Simulation summary

YFeRh4Ga2 (space group P4/mmm)
functional: DFT-r2SCAN
optical reflectivity R at 450 nm: 54 %
optical reflectivity R at 550 nm: 53 %
optical reflectivity R at 633 nm: 53 %
optical reflectivity R at 650 nm: 53 %

Au3GeSb2 (space group I4/mmm)
functional: DFT-r2SCAN
optical reflectivity R at 450 nm: 81 %
optical reflectivity R at 550 nm: 80 %
optical reflectivity R at 633 nm: 82 %
optical reflectivity R at 650 nm: 82 %

Sc5TiRh6 (space group Cmmm)
functional: DFT-r2SCAN
optical reflectivity R at 450 nm: 35 %
optical reflectivity R at 550 nm: 41 %
optical reflectivity R at 633 nm: 53 %
optical reflectivity R at 650 nm: 55 %

AgSnSb2Te4 (space group P2/m)
functional: r2SCAN+rVV10
optical reflectivity R at 450 nm: 78 %
optical reflectivity R at 550 nm: 75 %
optical reflectivity R at 633 nm: 73 %
optical reflectivity R at 650 nm: 72 %